DFT results

| Compound | Symmetry | System | Method | Remark | Result |
|---|---|---|---|---|---|
| gaseous CF3CHF | - | name: 1,2,2,2-tetrafluoroethyl radical | ωB97M-V//ωB97X-D3(BJ) | - | cation energy change on optimisation from the neutral molecule's geometry -0.74 eV; ΔE for anion relaxation from the neutral equilibrium structure -0.81 eV |
| PZT 50/50 | R3m | Ge-on-Ti substitution | r2SCAN with HSE06 band edges | a charge may not be stable; a further charge may be stable | max. stable charge state q 1 e; minimum stable charge q_min 0.00 e |
| an N vacancy with added F near the interface of Al2O3 on GaN(0001) | - | 1.5 Å into the GaN from interface 1, the Ga face, (0001), of GaN against Al2O3 | HISS | one site in one model; the defect moves or rebonds away from this site; includes a wider rearrangement of the stack; not checked against measurements | binding energy of F relative to a free F atom (positive if bound), charge state +2 before and after binding 4.77 eV; binding energy of F relative to a free F atom (positive if bound), charge state +1 before and after binding 2.91 eV; binding energy with respect to free atomic fluorine (positive if favorable) for a Fermi level at the GaN valence band edge 2.18 eV; energy cost of removing the bound F as a free atom with EF at mid-gap of GaN 3.98 eV |
| N–Cu pair (neutral atoms, isolated) | - | N → Cu (at rest), vs. E_lab, classical scattering on the repulsive part of V(r), lowest state found | scalar-relativistic r2SCAN | not checked against measurements | −(1/N)(dE/dx)_n at E = 122 eV 72.5 eV Å²; −(1/N)(dE/dx)_n at E = 366 eV 124 eV Å²; −(1/N)(dE/dx)_n at E = 1220 eV 205 eV Å²; −(1/N)(dE/dx)_n at E = 3661 eV 263 eV Å² |
| bare Cu(111) | - | B atom (bonded to 3 Br, and to 3 Cu of the surface) of intact adsorbed BBr3, coverage 1.14 per nm² | r2SCAN ΔSCF on r2SCAN+rVV10 geometries | not checked against measurements; at best metastable, as a reacted form is lower | boron 1s core-electron binding energy shift (ΔCEBE) from B bonded to 3 Br in gaseous BBr3, after addition of the work function of the surface without adsorbate -3.15 eV; B 1s BE shift due to initial-state effects, relative to B with bonds to 3 Br in BBr3 vapor, with the adsorbate-free surface's WF added -0.24 eV; final-state (FS) term of the B 1s CLS (ref. B bound to 3 Br in BBr3 gas, adsorbate-free surface WF added) -2.91 eV |
| an isolated pair of neutral Na and Mn atoms | - | lowest electronic state found, classical scattering by the repulsive part of the potential, by centre-of-mass energy | scalar-relativistic Hartree-Fock | not checked against measurements | cross section for momentum transfer at an energy of 100 eV 2.92 Å²; cross section for momentum transfer at an energy of 300 eV 1.55 Å²; cross section for momentum transfer at an energy of 1000 eV 0.700 Å²; cross section for momentum transfer at an energy of 3000 eV 0.319 Å² |
| adsorbed CCCCC on Si-terminated NiSi2(111) | - | - | RPBE//rev-vdW-DF2 | the same calculation in rev-vdW-DF2 missed its lab check | formation energy with CH4(g) and H2(g) as reference states 11.99 eV |
| TiN(001)–monoclinic HfO2(010)–TiN(001) sandwich structure | - | O atom (bonded to 3 Hf at 2.12 to 2.18 Å and 1 Ti at 2.25 Å; 5.1 Å from the defect's centre; 2.2 Å into the monoclinic HfO2(010) from the electrode's outer plane) at an O vacancy (4.2 Å into the monoclinic HfO2(010) from the electrode's outer plane) in a stack | PBEsol ΔSCF on r2SCAN geometries | atoms' shifts narrowly missed their lab check; one small model of the interface; the stack has a lower, rebuilt form; atoms move off their sites; the shift's zero is unsure by a few tenths of an eV | O 1s core-level shift relative to the mean binding energy 3 to 5.5 Å from the metal in defect-free monoclinic HfO2(010) 0.39 eV; O 1s initial-state BE shift relative to the average for atoms between 3 and 5.5 Å from the metal in pristine monoclinic HfO2(010) 0.65 eV; screening part of the O 1s XPS chemical shift, measured from the mean line position 3–5.5 Å away from the metal in (010)-oriented monoclinic HfO2 with the defect absent -0.26 eV |
| the aqueous cleavage of the Ge-O bond of GeF3-OSiH3 (a cluster model of SiGe's oxide) by HF | - | 3 further explicit waters, etchant at 1 mol/L, associative path | PBE0-D3(BJ)/SMD//B3LYP-D4 | this method missed its lab check | G_rel of the 5th TS (Ge-O bond scission, T = 25 °C, referenced to separated reactants) -1.6 kJ mol⁻¹; free energy of the product complex with respect to the isolated reactants at 25 °C -39.4 kJ mol⁻¹ |
| AlAu2Hf3 | Fd-3m | r2SCAN-relaxed structure | r2SCAN + Boltzmann transport with a constant mean free path | not checked against measurements | Δρ⊥/ρ0 (orbital, averaged over three axes, Bλ = 100 T·nm) 6.6 %; Δρ⊥/ρ0 (orbital, averaged over three axes, Bλ = 1000 T·nm) 130 %; longitudinal orbital MR ratio [ρ(B) − ρ(0)]/ρ(0) at Bℓ = 100 T nm, three-axis mean 3.1 %; longitudinal orbital MR ratio [ρ(B) − ρ(0)]/ρ(0) at Bℓ = 1000 T nm, three-axis mean 29 % |
| O-vacancy defect in an a-Ga-Zn-O film composition of Ga:Zn = 2:1 (atomic) | - | EF at CBM, ½O2 as reference state, 168-atom structure no. 5 | DFT-r2SCAN | a learned potential made the glass; not checked against measurements; a lower path may be missing | E_form,min + E_mig (long-range), charge +2 4.46 eV |
| reaction SiCl2CH2CHCH2* → CH2CHCH2* + SiCl2* on Si-terminated IrSi(011) (axes b < a < c) | - | - | r2SCAN+rVV10//rev-vdW-DF2 | not checked against measurements | ΔrE for separately adsorbed species -0.41 eV |
| a-InGaZnO4 at a low density of 5.24 g/cm³ | - | O vacancy (charge +1; the missing O was bonded to 2 Ga and 1 Zn; nearest metals Ga at 1.7 Å, Ga at 1.8 Å, Zn at 3.3 Å, Ga at 3.9 Å and In at 3.9 Å) | LAK on r2SCAN geometries | not checked against measurements; a learned potential made the glass; this form is never the stable one in HSE06 | square root of the second central moment of the full EPR spectrum due to In, Ga and H hyperfine interactions 73.8 mT; root-mean-square width of the entire electron spin resonance spectrum arising from indium, gallium and hydrogen hyperfine interactions (neglecting the nucleus that broadens it most) 13.1 mT; spin-density participation ratio normalised to a cell of about 170 atoms 0.042 |
| ruthenium monosilicide | Pm-3m | ruthenium atoms randomly occupying silicon lattice sites, 6% of Si sites, equivalent to 2.8 per 100 total lattice sites, no thermal vibrations, isotropic average | PBEsol + Kubo-Greenwood | not checked against measurements; over 15% unsure, as the sampled cells differ | ρ_res 82.9 μΩ·cm; ρ_res/c (c = defect concentration) 29 μΩ cm per % of sites |
| reaction Co(acac)2* → Co(acac)* + acac* on Si-terminated CoSi2(111) | - | acac: acetylacetonate | RPBE//rev-vdW-DF2 | DFT didn't follow the whole path | transition-state energy relative to the gas-phase reactant 1.03 eV |
| polar orthorhombic (Pca21) ZrO2 with Lu on 6.25% of the cation sites and compensating vacancies on 1.56% of the O sites | - | (001) film at 0% biaxial strain, one quasi-random Zr30Lu2O63 cell | r2SCAN+rVV10 | - | effective coordination number around Lu 6.3; average bond distance of Lu to its bonded neighbors 2.219 Å; effective coordination number around Zr 6.7; average bond distance of Zr to its bonded neighbors 2.144 Å; effective coordination number around O 3.4; average bond distance of O to its bonded neighbors 2.146 Å |
| Al3YN4 | Cm | Co-on-Y substitution, atomically ordered alloy | DD-RSH-CAM | the carriers may be the host's own; a charge may not be stable; this method missed its lab check | max. stable charge state q 3 e |
| gaseous Mn(OH) | - | name: hydroxomanganese | binary-encounter-Bethe (BEB) theory on Hartree-Fock orbitals with an ωB97M-V threshold | not checked against measurements; Hartree-Fock's electronic state may differ from DFT's | maximum total electron-impact ionization cross section 5.54 Å²; position of the maximum in the electron ionisation cross-section 80 eV |
| SiH3Br on Si-terminated tetragonal MoSi2(112) | - | - | detailed balance with unit sticking on rev-vdW-DF2 | this method missed its lab check on binding energies | log10(k_des/s⁻¹) at 200 °C 11.6; log10(k_des/s⁻¹) at 300 °C 12.2; log10(k_des/s⁻¹) at 400 °C 12.5 |
| N-for-O substitution in a metal-insulator-metal structure of orthorhombic Hf0.5Zr0.5O2 with TiN(111) contacts | - | N = 6.3×10¹³ cm⁻², 1.4 Å from the electrode's outermost plane at interface 2, site with 2 Hf and 3 Ti bonds | DFT-HSE06 | one site in one model; the oxide holds a little charge at the Fermi level; run without spin; only its sign was checked against measurements | electron barrier shift (positive for an increase in effective work function) 0.05 eV |
| a-In–Ga–Zn–O with cation ratio In:Ga:Zn = 3:1:1 | - | O atom (neighbours In at 2.12 Å (which has 6 O), In at 2.19 Å (5 O), In at 2.20 Å (6 O), In at 2.25 Å (6 O)), quenched structure 3, no defects, broadening of 1 eV, energy axis shifted so the ZnO peak matches experiment | r2SCAN with half a core hole | such values missed their lab check; a learned potential made the glass | leading-edge position of the O K-edge XAS at σ_abs = 0.25 Mb 531.70 eV; normalized first moment of the O K-edge XAS spectrum over 528–548 eV 538.41 eV; E_peak (O K-edge XAS, peak 1 of 2) 533.7 eV; position of the 2nd of 2 oxygen K-edge absorption peaks 538.7 eV |
| the gas-phase reaction Mg(NH2)2 → Mg(NH2) + NH2 | - | - | a collision-limit estimate on PBE0-D3(BJ) | not checked against measurements | common logarithm of an upper bound on the high-pressure-limit rate constant in s⁻¹ at 200 °C -18.9; common logarithm of an upper bound on the high-pressure-limit rate constant in s⁻¹ at 300 °C -12.5; common logarithm of an upper bound on the high-pressure-limit rate constant in s⁻¹ at 400 °C -8.1 |
| CH2 adsorption complex on clean Ru(0001) | - | adsorbed without dissociation, 0.99/nm² | rev-vdW-DF2 | - | shortest bond from adsorbate C to surface Ru 2.07 Å |
| gas-phase dissociative electron attachment e⁻ + PhOMe → C7H7O (SMILES [CH2]Oc1ccccc1) + H⁻ | - | parent molecule: anisole | PBE0-D3(BJ)//ωB97X-D3(BJ) | not checked against measurements | 0 K thermochemical limit for the reaction 3.39 eV |
| gaseous SiH(NEt2) | - | name: (diethylamido)hydridosilicon | ωB97M-V//ωB97X-D3(BJ) | - | cation energy change on optimisation from the neutral molecule's geometry -0.46 eV |
| Y-doped layered hexagonal Al0.75Sc0.25N (8.33% of cation sites, layers held flat) | - | Al32Sc12Y4N48 SQS supercell, one configuration, coherent with wurtzite (0001) at -2% biaxial strain | r2SCAN+rVV10 | - | average Bader charge of Al 2.51 e; average Bader charge of Y 1.92 e; average Bader charge of Sc 1.85 e; average Bader charge of N -2.29 e |
| Al–P pair (neutral atoms, isolated) | - | lowest electronic state found, interaction energy divided by the bare nuclear Coulomb repulsion | scalar-relativistic r2SCAN | not checked against measurements | screening function χ at an internuclear separation of 1.5 Å 0.00293; screening function χ at an internuclear separation of 1.6 Å 0.00145; screening function χ at an internuclear separation of 1.8 Å -0.000372; screening function χ at an internuclear separation of 2 Å -0.00148 |
| ligand exchange between [GeF4(OH)(H2O)]⁻ and HF yielding [GeF5(H2O)]⁻ and H2O in aqueous solution | - | - | DLPNO-CCSD(T)/CBS//B3LYP-D4 plus ωB97M-V/SMD solvation with no outer waters | not checked against measurements, and ωB97M-V/SMD's mean absolute error on binding constants is 8.1 log units | log10 equilibrium constant (25 °C) 6.4 |
| silicon | - | substitutional Cu dopant, defect charge -1, concentration 1e20 cm⁻³, carrier-phonon scattering not included | HSE06 (partly with r2SCAN force constants) + T-matrix and Boltzmann transport | the same calculation in r2SCAN missed its lab check on dopants that give free carriers; rough, as its electronic state depends on the k-points; the force constants are rough | LTC at 300 K with the defect modelled solely by its mass difference ΔM 120 W/m·K; phonon thermal conductivity at 300 K with defect-induced force-constant changes but no mass difference 58.2 W/m·K |
| solid phase of MoF6 | - | 4 formula units per primitive unit cell of the Pnma molecular crystal | r2SCAN-D4//rev-vdW-DF2 | the same calculation in rev-vdW-DF2 missed its lab check on differences between like compounds; the volume may be wrong, to judge by measurements | sublimation energy excluding zero-point and thermal contributions 42.6 kJ mol⁻¹; enthalpy change on sublimation at 298 K 37.6 kJ mol⁻¹; DFT-D4 dispersion term in the electronic sublimation energy 20.7 kJ mol⁻¹ |
| H–Sb pair (neutral atoms, isolated) | - | lowest-energy spin-unrestricted solution found | scalar-relativistic r2SCAN | - | ⟨S**2⟩ at r = 1.2 Å 2.01; ⟨S**2⟩ at r = 1.3 Å 2.01; ⟨S**2⟩ at r = 1.4 Å 2.01 |
| tetragonal (P42/nmc) HfO2 with Al on 6.25% of the cation sites and compensating vacancies on 1.56% of the O sites | - | stress-free, one quasi-random Hf30Al2O63 cell | DFT (LDA) | the same calculation in r2SCAN+rVV10 missed its lab check; the tetragonal cell is distorted, and is tetragonal only on average | E − E_Pca2_1 17.4 meV per formula unit |